First-principles data

Calculations on InN (P63mc) at a doping level of 2.0×10²¹ cm⁻³ (6.25% substitution of N by S) (periodically doped with neutral impurities, r2SCAN cell parameters from before doping, excluding SOC) with TASK on r2SCAN geometries (remark: the same calculation in HSE06 missed its lab check) yield a theoretical bandgap shift of the undoped host with the same number of added electrons and a uniform compensating background of -0.103 eV, an absorption-edge blueshift for the pristine host with as many added electrons and a uniform compensating background of 2.265 eV, an optical mass of the pristine host at the same free-electron density with compensating jellium of 0.525 m0 and an unscreened Drude plasma energy with the dopants replaced by jellium at the same free-electron density of 2.29 eV.

Calculations on Ce-doped MgZnO₂ (Pmc2₁), 6.25% Ce_Zn, 1.3×10²¹ cm⁻³ (ordered alloy, periodic dopants in charge state q = 0, undoped lattice parameters from r2SCAN, w/o SOC) with LAK on r2SCAN geometries (remark: the same calculation in HSE06 missed its lab check) yield a theoretical bandgap shift of the undoped host with the same number of added electrons and a uniform compensating background of -0.011 eV, an absorption-edge blueshift for the pristine host with as many added electrons and a uniform compensating background of 1.085 eV, an optical mass of the pristine host at the same free-electron density with compensating jellium of 0.504 m0 and an unscreened Drude plasma energy with the dopants replaced by jellium at the same free-electron density of 1.90 eV.

With r2SCAN, we obtain for crystalline GaP (F-43m) containing 6.25 Ge_Ga impurities per hundred Ga sites (1.5×10²¹ cm⁻³) (periodically doped with neutral impurities, r2SCAN cell parameters from before doping, excluding SOC) (remark: the same calculation in HSE06 missed its lab check) a theoretical bandgap shift of the undoped host with the same number of added electrons and a uniform compensating background of -0.019 eV.

Calculations on AlSb (F-43m) with Mg on 3.12% of the Al sites (5.4×10²⁰ cm⁻³) (periodic array of neutral dopants, at the undoped r2SCAN+rVV10 lattice, no spin-orbit coupling) with TASK on r2SCAN geometries (remark: the same calculation in HSE06 missed its lab check) yield a theoretical band gap change of the undoped host at the same hole concentration in a jellium background of 0.019 eV, an optical effective mass of the undoped host with the same number of holes in a jellium background of 0.410 m0 and a ħω_p (unscreened, undoped host with jellium background, equal hole density) of 1.34 eV.

With r2SCAN on r2SCAN+rVV10 geometries, we obtain for 2H-MoTe₂ (space group P63/mmc) with V replacing 2% of the Mo atoms (2.6×10²⁰ cm⁻³) (bulk layered compound, periodic impurities in the neutral charge state, lattice vectors from r2SCAN+rVV10 before doping, SOC off) (remark: the same calculation in HSE06 missed its lab check) a theoretical band gap change of the undoped host at the same hole concentration in a jellium background of 0.003 eV.

With TASK on r2SCAN geometries, we obtain for crystalline BAs (F-43m) containing 3.12 Cd_B impurities per hundred B sites (1.1×10²¹ cm⁻³) (periodically doped with neutral impurities, r2SCAN cell parameters from before doping, excluding SOC) (remark: the same calculation in HSE06 missed its lab check) a theoretical band gap change of the undoped host at the same hole concentration in a jellium background of 0.020 eV, an optical effective mass of the undoped host with the same number of holes in a jellium background of 0.312 m0 and a ħω_p (unscreened, undoped host with jellium background, equal hole density) of 2.25 eV.

With TASK on r2SCAN geometries, we obtain for cubic BN (F-43m) with Se at 3.12% of the N positions and a dopant density of 2.7 × 10²¹ /cm³ (periodically doped with neutral impurities, r2SCAN cell parameters from before doping, excluding SOC) (remark: the same calculation in HSE06 missed its lab check) a theoretical bandgap shift of the undoped host with the same number of added electrons and a uniform compensating background of -0.060 eV, an optical mass of the pristine host at the same free-electron density with compensating jellium of 0.418 m0 and an unscreened Drude plasma energy with the dopants replaced by jellium at the same free-electron density of 2.96 eV.